DFT results

PbSn (space group Pmma, orthorhombic), (110) facet, 11.8 Å thick by PBE (remark: doubtful: it includes the strain energy of another functional's geometry) → surface energy 0.07 J/m²